Simulation summary

monoclinic ScCoTiSi2 (space group C2/m) | r2SCAN | volume 14.8 Å³/atom
YRhInGa4 (space group P4/mmm), neutral Y vacancy, 28-atom cell, from the pure elements | r2SCAN | formation energy 2.86 eV